First-principles data

compound; space group; functional; remark; result
KF·2H2O; Pmc21; r2SCAN+rVV10 and r2SCAN; signs depend on the cell's orientation; "piezoelectric constant d15 -12.7 pC/N; piezoelectric constant d24 -6.5 pC/N; piezoelectric constant d31 0.8 pC/N; piezoelectric constant d32 -9.4 pC/N; piezoelectric constant d33 9.7 pC/N"
ordered Mg0.5Cd0.5Se; I-42d; r2SCAN+rVV10 and r2SCAN; signs depend on the cell's orientation; "piezoelectric constant d14 10.2 pC/N; piezoelectric constant d36 9.5 pC/N"